First-principles data

Within DFT (PBEsol), a Br-for-Se substitution (Br_Se) (site 4 of 4) in KLaGeSe4 in P2_1 (on 1 of 16 sublattice sites) is found to have a substitutional energy of 0.18 eV.
Within MACE-MPA-0 (machine-learned potential), a Se-for-S substitution (Se_S) (site 2 of 2) in CdHgS2 in Pna2_1 (on 1 of 16 sublattice sites) is found to have a substitutional energy of -0.05 eV.
Within DFT (PBEsol), an Au-for-Pd substitution (Au_Pd) in BaPdCuGa2 in Cmme (on 1 of 6 sublattice sites) is found to have a substitutional energy of 0.37 eV.
Within r2SCAN+rVV10, an Au-for-Ru substitution (Au_Ru) in RuIrCo in I4mm (on 1 of 9 sublattice sites) is found to have a substitutional energy of 0.81 eV.
Within r2SCAN meta-GGA, a N-for-O substitution (N_O) (site 2 of 5) in LuScHfO5 in Cmc2_1 (on 1 of 20 sublattice sites) is found to have a substitutional energy of 5.65 eV.
An As-for-Si substitution (As_Si) in δ-FeAl3Si2 in Pbcn (on 1 of 8 sublattice sites) was studied in MACE-MPA-0 (machine-learned potential), where its substitutional energy equals 0.24 eV.
Within r2SCAN+SOC, As substituting for V in VCo3 in Pm-3m (1 in 8) is found to have a substitutional energy of 0.83 eV.
A Se-for-As substitution (Se_As) in TaNb5AsP5 in P1 (on 1 of 4 sublattice sites) was studied in HSE06 hybrid DFT, where its substitutional energy equals -0.13 eV.
A Mn-for-Co substitution (Mn_Co) in Fe3Co4Al in P4/mmm (on 1 of 16 sublattice sites) was studied in r2SCAN meta-GGA (remark: doubtful: it includes the strain energy of another functional's geometry), where its substitutional energy equals 1.22 eV.
Within r2SCAN+D3(BJ)-ATM, a Br-for-Se substitution (Br_Se) (site 5 of 5) in Hf2TiSSe5 in Cm (on 1 of 15 sublattice sites) (remark: doubtful: it includes the strain energy of another functional's geometry) is found to have a substitutional energy of -0.48 eV.
Within MACE-MPA-0+D3(BJ) (machine-learned potential), a Sb-for-P substitution (Sb_P) (site 3 of 4) in In5Ga3P4As4 in R3m (on 1 of 12 sublattice sites) is found to have a substitutional energy of 0.67 eV.
Within r2SCAN+D3(BJ), Nb substituting for Ti in TiSe2 in C2/m (1 in 12) is found to have a substitutional energy of 1.11 eV.
Within HSE06 hybrid DFT, an In-for-Ge substitution (In_Ge) (6-fold site) in Ta10Ge7 in P-31m (on 1 of 14 sublattice sites) is found to have a substitutional energy of 2.79 eV.
Within r2SCAN+SOC, Zr substituting for Hf (next to 10 Hf and 2 Si) in Hf8Si in I4/mmm (1 in 24) (remark: doubtful: it includes the strain energy of another functional's geometry) is found to have a substitutional energy of -0.07 eV.
Within r2SCAN meta-GGA, a Se-for-Bi substitution (Se_Bi) (12-fold site) in Ba5Bi2O2 in P4/mmm (on 1 of 8 sublattice sites) is found to have a substitutional energy of -0.74 eV.
Within r2SCAN+rVV10, V substituting for Mo (site 2 of 3) in WMo3S2Se6 in Pmm2 (1 in 6) is found to have a substitutional energy of -0.03 eV.